[r2SCAN+rVV10, against HSE06's band edges] Ca3GaAs3 (Pnma), C on As's site: depth of the deepest C level = 0.14 eV, E_A − E_V for C = 0.14 eV